Simulation summary

At the r²SCAN level, a La$_3$Cu$_2$(20$\bar{1}$) slab (space group C2/m) shows a surface energy of 0.74 J/m².
At the r²SCAN+rVV10 level, an In$_4$AsSe$_3$(112) slab (space group I4/mmm) shows a surface energy of 0.41 J/m².
According to r²SCAN, the (310) surface of Ag7Te2Br3 (space group Cmc21) has a surface energy of 0.20 J/m².
At the r²SCAN level, the (11-21) surface of TiCu5 (space group P-62m) shows a surface energy of 1.88 J/m².
According to r²SCAN+rVV10, a Cs$_2$SiS$_3$(010) slab (space group C2/m) has a surface energy of 0.25 J/m².
According to r²SCAN, the (011) surface of Nb2V3Si4 (space group P21/c) has a surface energy of 2.29 J/m².
At the r²SCAN+rVV10 level, a Ta$_5$W$_4$(211) slab (space group I4/mmm) shows a surface energy of 3.67 J/m².
At the r²SCAN level, a MgBe$_2$S$_3$(010) slab (space group Cc) shows a surface energy of 0.65 J/m².
According to PBEsol, the (151) surface of Ta5V (space group Cmmm) has a surface energy of 2.76 J/m².
According to r²SCAN, a MnTiSe$_4$(0001) slab (space group P$\bar{3}$m1) has a surface energy of 0.04 J/m².
At the r²SCAN+rVV10 level, an Y$_3$AuO(010) slab (space group Cmcm) shows a surface energy of 1.25 J/m².
According to r²SCAN+rVV10, the (111) surface of BrF5 (space group Cmc21) has a surface energy of 0.11 J/m².